Calculated properties

## BeF<sub>6</sub>Mn in P2<sub>1</sub>/m, No. 11
r2SCAN results
first-step weight loss due to F<sub>2</sub> release: 10.7 %